DFT results

| Compound | Symmetry | System | Method | Remark | Substitution energy [eV] |
|---|---|---|---|---|---|
| Ti₃CN₂ | #12 | Mn_Ti defect (site 1 of 2), 1 out of 15 | PET-OMat-S (machine-learned potential) | - | 3.0 |
| Ge2SiC | R3m | P substituting for Si, 1 in 7 | SevenNet-l3i5 (machine-learned potential) | doubtful: it relaxed to a cell whose proportions differ from the given one's by over 8% | -0.4 |